With LDA, we obtain for WC-type NbN in P-6m2 (-3% uniaxial strain along [11-20]) a calculated E_gap of 0.00 eV. Experiment gives unstrained NbN (δ, cubic, Fm-3m) a band gap of 0 eV (a metal, no gap).

With LDA, we obtain for SnCsF2Br in Cm (+1.5% uniaxial deformation along [010], cell otherwise fixed) a calculated E_gap of 2.89 eV.

Calculations on the rubidium lanthanum selenide RbLaSe2 in R-3m with PBEsol yield an elastic stiffness coefficient c33 of 52.59 GPa, an elastic stiffness coefficient c44 of 20.37 GPa, a νH of 0.259, an aggregate compressional wave velocity VP of 3.567 km/s, a transverse wave speed cT in a polycrystalline solid of 2.033 km/s and a Debye temperature from elastic constants of 209.7 K.

Calculations on AlLiSiO4 in I-4 with PET-MAD-S 1.6 (machine-learned potential) (remark: without LO-TO splitting) yield a highest optical phonon frequency at Γ of 933 cm^-1.